Compound & Space group & Functional & Result \\
\hline
hexagonal lanthanum nickel phosphide (LaNiP) & P6₃/mmc, no. 194 & r2SCAN & volume 19 Å³/atom \\
rhombohedral LiIr₂Al₄ intermetallic & R3̄m, no. 166 & r2SCAN & width of the hyperbolic range of photon energy 0.00 eV; chroma C* 16; lightness L* 80; redness a* 9; yellowness b* 13; least plasma energy over polarisations 3.54 eV \\
monoclinic CaB₂C₁₆ & C2/m, no. 12 & r2SCAN & density 1.94 g/cm³; energy above competing phases 53 meV/atom; cohesive energy 7.24 eV/atom; states at Fermi level 0.00 per eV per atom \\
tetragonal lithium indium aluminum telluride (Li₃In₂AlTe₆) & I4̄2d, no. 122 & r2SCAN & net moment 0.0 μB/atom \\